* hexagonal Pd₆HfSc (P6₃/mmc): r2SCAN meta-GGA shear modulus 77 GPa, Young's modulus 203 GPa
* trigonal InPt₂Te₃ (P-3m1): r²SCAN+rVV10 shear modulus 29 GPa, Young's modulus 74 GPa
* monoclinic Bi₅S₇ (C2/m): r²SCAN+rVV10 shear modulus 15 GPa, Young's modulus 40 GPa
* C6O2F4 (P21/c): r²SCAN+D4 shear modulus 5 GPa, Young's modulus 13 GPa
* Bi2FeO6 (P-1): r2SCAN meta-GGA shear modulus 26 GPa, Young's modulus 66 GPa
* tetragonal Al₃ZnCa (I4mm): r2SCAN meta-GGA shear modulus 53 GPa, Young's modulus 126 GPa
* orthorhombic Ni₃Sc₂ (Cmce): r2SCAN meta-GGA shear modulus 36 GPa, Young's modulus 100 GPa
* cubic Co₂₁Ge₂B₆ (Fm-3m): GGA-PBEsol shear modulus 103 GPa, Young's modulus 272 GPa